Calculated properties

| formula | symmetry | theory | remark | mean bond length between the Co site and its 6 nearest neighbours [Å] |
|---|---|---|---|---|
| Na3Co3GeO8 | P2/m | DFT (PBEsol) | - | 1.917 |
| monoclinic TiCoTe4 | P2/m, #10 | rVV10 | - | 2.638 |
| monoclinic CoCl2 | C2/m, #12 | rev-vdW-DF2 | not the ground state | 2.414 |
| monoclinic Pt2CoPdGe2Si2 | Pm, #6 | DFT (PBEsol) | - | 2.380 |